Calculated properties

Q: What does WC give for monoclinic Al2As5B3InSb in Cm (remark: doubtful: it includes the strain energy of another functional's geometry)?
A: The enthalpy of mixing ΔH_mix from the Cm end members Al2InB3Sb6 and Al2InB3As6 is -35.56 meV atom⁻¹.

Task: estimate the r²SCAN result for triclinic Al2AsB3InSb5 in P1.
Answer: enthalpy of mixing ΔH_mix from the Cm end members Al2InB3Sb6 and Al2InB3As6 -41.24 meV atom⁻¹